Calculations on Ir4Co [I4/m] with r²SCAN (remark: doubtful: two programs disagree under PBEsol) yield a net magnetization of 0.49 μB per atom. With HSE, we obtain for the (100) surface plane of Pt<sub>3</sub>Ti<sub>2</sub>Zn [C2/m] (8.2 Å slab) a net magnetization of 0.09 μB per atom.